Computed values

| compound | system | theory | remark | shift of the vacuum level by the adsorbate (relative to the adsorbate-free surface) [eV] |
|---|---|---|---|---|
| clean (10-10) surface of GaN | intact adsorbed TiCl4, coverage = 1.01/nm2 | r2SCAN on r2SCAN+rVV10 geometries | partly dissociated, with a bond stretched by over 18% | 0.53 |
| amorphous HfO2 surface with OH at an areal density of 6.7 nm⁻² | intact adsorbed TiF4, coverage = 0.84/nm2 | r2SCAN on r2SCAN+rVV10 geometries | one small patch, and a learned potential made the glass; partly dissociated, with a bond stretched by over 18%; a bond of the surface opens | 0.87 |
| hydroxylated α-Al2O3(0001), with 15.3 bridging OH per nm² | adsorbed product of the step O-H* + (O)2HfCl2* → (O)3HfCl* + HCl (earlier: HfCl4 binds at O-H and loses Cl as HCl, then the grafted group loses Cl as HCl to another O-H), coverage 0.73 per nm² | r2SCAN on r2SCAN+rVV10 geometries | the product may have lower forms | 0.93 |
| Si0.5Ge0.5(100), with OH on each dimer's Si and H on its Ge, on alternate sides of the row | intact adsorbed RuO4, coverage 0.82 per nm² | r2SCAN on r2SCAN+rVV10 geometries | one random arrangement of the alloy; at best metastable, as a reacted form is lower; a bond of the surface opens | 0.72 |
| α-cristobalite SiO2(101) with 4.9 single silanols per nm² | adsorbed product of the step O-WCl4* + AlMe3 → O-WMeCl3* + AlMe2Cl (earlier: WCl5 binds at O-H and loses Cl as HCl), coverage 0.61 per nm² | r2SCAN on r2SCAN+rVV10 geometries | the product may have lower forms | 0.19 |